Within LAK on r2SCAN geometries, a Zn atom (bonded to 4 O; to 5 O without the defect; 1.73 Å from the defect) at an O vacancy holding one H (charge -1; as H on metal; the missing O was bonded to 2 In and 1 Ga; nearest metals Zn at 1.7 Å, In at 2.0 Å, In at 2.5 Å, Zn at 3.0 Å and Ga at 3.5 Å) in amorphous InGaZnO4 (cooled at 270 K/ps) (remark: such values missed their lab check; a learned potential made the glass; it may ionize in a larger cell; metals trap two of the electrons, and in HSE06 such forms are almost never as stable as charge +1) is found to have a quadrupole coupling C_Q of ⁶⁷Zn of -20.7 MHz.